Computed values

1. slab model of the tetragonal HfO2 (101) surface (P42/nmc, free-standing, 2 cation layers), pristine surface, indexed using lattice parameters 3.6, 3.6 and 5.2 Å: r²SCAN+rVV10 (remark: not checked against measurements) longitudinal surface stress along the 7.13 Å edge of the surface cell (negative if compressive) 6.12 N/m, surface stress perpendicular to the 7.13 Å cell edge (tensile positive) 5.89 N/m, absolute value of the shear surface stress τxy with x parallel to the 7.13 Å lattice vector 0.01 N/m